We ran r2SCAN shifted to the HSE06 gap on AgBi2RuO6 in R3, rhombohedral and found that its n(E ⊥ c) at 589 nm is 3.87 and its index of refraction for c-polarized light (589 nm) is 3.09. When Ba6La2Fe4O15 in Cc, monoclinic is calculated with r2SCAN+U, the VB effective density of states at 300 K is 3.1e+20 per cm³, the separation of the two highest valence bands in the VBM spin channel is 0.00 eV and the energy separation between the spin-up and spin-down valence-band maxima is 0.04 eV. When Ni2CuGa in Fm-3m, cubic is calculated with r2SCAN, the ε″ (interband, 3 eV) is 8.1 and the ε″ (interband, 5 eV) is 6.3. We ran r2SCAN on Pd2Pt3Au in C2/m, monoclinic and found that its formation enthalpy is -0.01 eV/atom.